NaSrInF6 in P312 by r²SCAN (remark: without LO-TO splitting) -> maximum zone-center phonon frequency (no LO-TO splitting) 498 cm⁻¹
ScBaSi in P4/nmm by HSE06 -> D(E) averaged from about 0.2 eV below to about 0.2 eV above EF 0.779 states/eV per atom
Ru2CaGeAs in I4mm, +1% biaxial strain in the (100) plane, other dimensions held by rVV10 -> D(E) averaged from about 0.2 eV below to about 0.2 eV above EF 0.581 states/eV per atom, E_strain 2.560 meV per atom, mean in-plane stress (negative in compression) 2.142 GPa
Y2SSe2 in Immm, +3% biaxial strain in the (100) plane, other dimensions held by WC -> E_strain 16.91 meV per atom, mean in-plane stress (negative in compression) 3.312 GPa
Ba2STe in P4/mmm by r²SCAN (remark: without LO-TO splitting) -> maximum zone-center phonon frequency (no LO-TO splitting) 134 cm⁻¹
SnHfO4 in Cmmm, +1% biaxial strain in the (001) plane by HSE06 -> theoretical E_gap 4.03 eV
Al3NPAs in Imm2 by LDA -> ΔEf -0.66 eV atom⁻¹
SnPb2SeTe2 in Imm2 by HSE06 -> theoretical E_gap 0.53 eV